With optB86b-vdW, we obtain for monoclinic HfSe3TaTe (space group Pm, no. 6) a mean density of states in a window of roughly ±0.4 eV centred on EF of 0.422 states/eV per atom. With DFT (r2SCAN), we obtain for a neutral O interstitial in tetragonal Ca3LaSi8 (space group P-4m2, no. 115) (supercell of 24 atoms) a mean density of states in a window of roughly ±0.4 eV centred on EF of 0.267 states/eV per atom.